Formula & Case & Method & Remark & Result \\
\hline
amorphous InGaO_x (In/Ga = 1/2) & O atom (bonded to 2 In and 1 Ga at 1.82 to 2.21 Å), pristine, quenched model 8 & r²SCAN & such values missed their lab check; a learned potential made the glass & C_Q(¹⁷O) 5.27 MHz; electric field gradient asymmetry parameter 0.48 \\
Ga$_2$O$_3$ in the amorphous state & O atom (bonded to 3 Ga; 2.54 Å from the defect) at an O vacancy holding one H (charge -1; as H on metal; the missing O was bonded to 3 Ga; nearest metals Ga at 1.5 Å, Ga at 1.8 Å, Ga at 2.2 Å, Ga at 3.3 Å and Ga at 3.4 Å) & LAK on r²SCAN geometries & such values missed their lab check; a learned potential made the glass; metals trap two of the electrons & C_Q(¹⁷O) 6.00 MHz \\
amorphous GaZnO_x (Ga/Zn = 2/1) & O atom (bonded to 3 Ga; 2.83 Å from the defect) at an O vacancy holding two H (charge +2; as one H on metal and a hydroxyl; the missing O was bonded to 2 Ga and 1 Zn; nearest metals Ga at 1.7 Å, Zn at 2.0 Å, Ga at 2.5 Å, Zn at 2.9 Å and Ga at 3.1 Å) & HSE06 on r²SCAN geometries & such values missed their lab check; a learned potential made the glass; includes a lasting rearrangement of the glass & C_Q(¹⁷O) 5.36 MHz \\
a-InGaZnO (In:Ga:Zn = 5:1:6) & O atom (of a hydroxyl; neighbours Zn at 2.11 Å (which has 5 O), In at 2.15 Å (5 O); H at 0.968 Å; 0.97 Å from the defect) at interstitial H (charge -1; as a hydroxyl; nearest metals In at 2.7 Å, Zn at 2.7 Å, Ga at 2.8 Å, Zn at 2.8 Å and Zn at 3.3 Å) & HSE06 on r²SCAN geometries & such values missed their lab check; a learned potential made the glass; it may ionize in a larger cell; metals trap two of the electrons, and in HSE06 such forms are almost never as stable as charge +1 & C_Q(¹⁷O) -6.60 MHz; electric field gradient asymmetry parameter 0.40 \\
amorphous GaZnO_x (Ga/Zn = 5/1) & O atom (neighbours Ga at 1.85 Å (which has 4 O), Ga at 1.90 Å (4 O), Ga at 1.91 Å (5 O); 2.31 Å from the defect) at an O vacancy with one H 2.1 Å away (charge -1; as H on metal; the missing O was bonded to 3 Ga; the metals nearest to the vacant site are Ga at 1.5 Å, Ga at 1.7 Å, Ga at 2.5 Å, Ga at 3.5 Å and Zn at 3.5 Å) & LAK on r²SCAN geometries & such values missed their lab check; a learned potential made the glass; metals trap two of the electrons & C_Q(¹⁷O) 4.58 MHz; electric field gradient asymmetry parameter 0.09 \\
amorphous InZnO_x (In/Zn = 1/5) & O atom (bonded to 4 Zn; 3.06 Å from the defect) at an O vacancy holding one H (charge -1; as H on metal; the missing O was bonded to 2 In and 2 Zn; nearest metals Zn at 1.8 Å, In at 2.3 Å, In at 2.4 Å, Zn at 2.7 Å and Zn at 3.6 Å) & LAK on r²SCAN geometries & such values missed their lab check; a learned potential made the glass; it may ionize in a larger cell; metals trap two of the electrons, and in HSE06 such forms are almost never as stable as charge +1 & C_Q(¹⁷O) -2.22 MHz \\
a-InGaZnO (In:Ga:Zn = 1:4:1) & O atom (bonded to 3 Ga; 2.56 Å from the defect) at an O vacancy holding two H (charge 0; as two H on metals; the missing O was bonded to 2 Ga and 1 Zn; nearest metals Ga at 1.8 Å, Ga at 2.4 Å, Zn at 2.6 Å, Ga at 3.0 Å and Ga at 3.6 Å) & HSE06 on r²SCAN geometries & such values missed their lab check; a learned potential made the glass; includes a lasting rearrangement of the glass & C_Q(¹⁷O) 4.68 MHz \\
a-InGaZnO (In:Ga:Zn = 2:3:1) & O atom (bonded to 2 In and 1 Ga; 3.25 Å from the defect) at an O vacancy holding one H (charge +1; as H on metal; the missing O was bonded to 1 In, 1 Ga and 1 Zn; nearest metals In at 1.7 Å, Zn at 2.1 Å, Ga at 2.4 Å, In at 3.2 Å and In at 3.4 Å) & r²SCAN & such values missed their lab check; a learned potential made the glass; includes a lasting rearrangement of the glass & C_Q(¹⁷O) 3.59 MHz; electric field gradient asymmetry parameter 0.59 \\
amorphous InGaO_x (In/Ga = 1/1) & O atom (bonded to 3 In and 1 Ga; 3.72 Å from the defect) at an O vacancy holding one H (charge -1; as H on metal; the missing O was bonded to 2 In and 2 Ga; nearest metals Ga at 2.3 Å, In at 2.3 Å, Ga at 2.5 Å, In at 2.7 Å and Ga at 2.8 Å) & r²SCAN & such values missed their lab check; a learned potential made the glass; it may ionize in a larger cell; metals trap two of the electrons, and in HSE06 such forms are almost never as stable as charge +1 & C_Q(¹⁷O) 2.41 MHz; electric field gradient asymmetry parameter 0.48 \\
amorphous In-Ga oxide (In:Ga = 1:5) & O atom (bonded to 1 In and 2 Ga; 3.68 Å from the defect) at an O vacancy (charge +2; the missing O was bonded to 3 Ga; nearest metals Ga at 2.1 Å, Ga at 2.3 Å, Ga at 2.7 Å, Ga at 2.7 Å and Ga at 3.8 Å) & r²SCAN & such values missed their lab check; a learned potential made the glass & C_Q(¹⁷O) -4.41 MHz; electric field gradient asymmetry parameter 0.59 \\
a-InGaZnO (In:Ga:Zn = 2:1:2) & O atom (bonded to 1 Ga and 2 Zn; 3.02 Å from the defect) at an O vacancy (charge +2; the missing O was bonded to 2 In and 1 Ga; nearest metals Ga at 2.0 Å, In at 2.4 Å, In at 2.4 Å, Zn at 3.1 Å and Ga at 3.3 Å) & r²SCAN & such values missed their lab check; a learned potential made the glass & C_Q(¹⁷O) 1.60 MHz; electric field gradient asymmetry parameter 0.54 \\
amorphous InGaO_x (In/Ga = 2/1) & O atom (bonded to 1 In and 2 Ga at 1.92 to 2.06 Å), pristine, quenched model 5 & HSE06 on r²SCAN geometries & such values missed their lab check; a learned potential made the glass & C_Q(¹⁷O) 6.40 MHz \\
amorphous InZnO_x (In/Zn = 2/1) & O atom (bonded to 1 In and 2 Zn at 1.87 to 2.05 Å), pristine, quenched model 6 & r²SCAN & such values missed their lab check; a learned potential made the glass & C_Q(¹⁷O) -4.58 MHz; electric field gradient asymmetry parameter 0.68 \\
amorphous InZnO_x (In/Zn = 5/1) & O atom (bonded to 2 In and 1 Zn; 3.63 Å from the defect) at an O vacancy holding two H (charge 0; as two H on metals; the missing O was bonded to 3 In; nearest metals In at 2.0 Å, In at 2.3 Å, In at 2.5 Å, Zn at 2.9 Å and In at 3.4 Å) & LAK on r²SCAN geometries & such values missed their lab check; a learned potential made the glass & C_Q(¹⁷O) 3.30 MHz \\
a-InGaZnO (In:Ga:Zn = 1:2:1) & O atom (bonded to 2 Ga and 1 Zn at 1.81 to 2.01 Å), pristine, quenched model 6 & r²SCAN & such values missed their lab check; a learned potential made the glass & C_Q(¹⁷O) 5.24 MHz; electric field gradient asymmetry parameter 0.70 \\
a-InGaZnO (In:Ga:Zn = 2:1:3) & O atom (bonded to 2 In and 2 Zn at 1.94 to 2.47 Å), pristine, quenched model 6 & HSE06 on r²SCAN geometries & such values missed their lab check; a learned potential made the glass & C_Q(¹⁷O) -2.99 MHz \\
amorphous InGaO_x (In/Ga = 3/1) & O atom (bonded to 4 In; 2.79 Å from the defect) at an O vacancy holding one H (charge +1; as H on metal; the missing O was bonded to 3 In and 1 Ga; nearest metals In at 2.0 Å, In at 2.4 Å, Ga at 2.5 Å, In at 2.6 Å and In at 2.8 Å) & r²SCAN & such values missed their lab check; a learned potential made the glass; includes a lasting rearrangement of the glass & C_Q(¹⁷O) -2.57 MHz; electric field gradient asymmetry parameter 0.55 \\
In$_2$O$_3$ in the amorphous state & O atom (bonded to 4 In at 2.10 to 2.27 Å), pristine, quenched model 5 & r²SCAN & such values missed their lab check; a learned potential made the glass & C_Q(¹⁷O) 2.83 MHz; electric field gradient asymmetry parameter 0.47 \\
amorphous GaZnO_x (Ga/Zn = 1/5) & O atom (bonded to 1 Ga and 3 Zn; 2.83 Å from the defect) at an O vacancy holding two H (charge 0; as two H on metals; the missing O was bonded to 2 Ga and 1 Zn; nearest metals Ga at 1.8 Å, Zn at 2.0 Å, Ga at 2.8 Å, Zn at 3.2 Å and Zn at 3.3 Å) & LAK on r²SCAN geometries & such values missed their lab check; a learned potential made the glass; includes a lasting rearrangement of the glass & C_Q(¹⁷O) -2.93 MHz \\
amorphous InZnO_x (In/Zn = 1/3) & O atom (bonded to 2 In and 2 Zn; 3.93 Å from the defect) at an O vacancy holding one H (charge -1; as H on metal; the missing O was bonded to 3 In and 1 Zn; nearest metals In at 1.6 Å, In at 2.0 Å, Zn at 2.3 Å, In at 2.7 Å and In at 3.6 Å) & HSE06 on r²SCAN geometries & such values missed their lab check; a learned potential made the glass; it may ionize in a larger cell; metals trap two of the electrons, and in HSE06 such forms are almost never as stable as charge +1 & C_Q(¹⁷O) 3.00 MHz \\
amorphous GaZnO_x (Ga/Zn = 1/2) & O atom (bonded to 4 Zn; 3.07 Å from the defect) at an O vacancy holding two H (charge 0; as two H on metals; the missing O was bonded to 4 Zn; nearest metals Zn at 1.6 Å, Zn at 1.8 Å, Zn at 2.3 Å, Zn at 2.6 Å and Zn at 3.4 Å) & LAK on r²SCAN geometries & such values missed their lab check; a learned potential made the glass; the sign means little, as η is near 1 & C_Q(¹⁷O) -1.49 MHz \\
amorphous InZnO_x (In/Zn = 1/2) & O atom (bonded to 2 In and 2 Zn; 3.72 Å from the defect) at an O vacancy holding one H (charge -1; as H on metal; the missing O was bonded to 4 Zn; nearest metals Zn at 1.6 Å, Zn at 1.6 Å, Zn at 1.8 Å, Zn at 2.1 Å and Zn at 3.3 Å) & r²SCAN & such values missed their lab check; a learned potential made the glass; it may ionize in a larger cell; metals trap two of the electrons, and in HSE06 such forms are almost never as stable as charge +1 & C_Q(¹⁷O) -1.39 MHz; electric field gradient asymmetry parameter 0.32 \\
a-InGaZnO (In:Ga:Zn = 10:1:1) & O atom (bonded to 3 In and 1 Zn at 1.89 to 2.37 Å), pristine, quenched model 7 & r²SCAN & such values missed their lab check; a learned potential made the glass & C_Q(¹⁷O) 2.48 MHz; electric field gradient asymmetry parameter 0.35 \\
amorphous GaZnO_x (Ga/Zn = 1/1) & O atom (bonded to 2 Ga and 1 Zn at 1.81 to 2.03 Å), pristine, quenched model 5 & HSE06 on r²SCAN geometries & such values missed their lab check; a learned potential made the glass & C_Q(¹⁷O) 5.40 MHz \\